We ran r2SCAN on an isolated 0.67 nm thick (100) slab of niobium phosphide (NbP) in No. 109 (thickness: 4 atomic layers, adsorbate: Cl (ordered, top side only), coverage: 2.6 atoms/nm²) (remark: not checked against measurements) and found that its adsorption energy per Cl atom relative to ½ Cl₂ (negative = bound, no ZPE) is -3.90 eV.